| compound | space group | case | functional | remark | (0/+) charge transition level above the VBM [eV] |
|---|---|---|---|---|---|
| HfO₂ | Pca2₁, No. 29 | Ti interstitial (Tiᵢ) | G₀W₀@r2SCAN + r2SCAN relaxation energies | a lower state may be missing; less sure for a partly filled d or f shell; a charge may not be stable; the host's gap may be too narrow; not converged with the cell's size; not checked against measurements | 4.67 |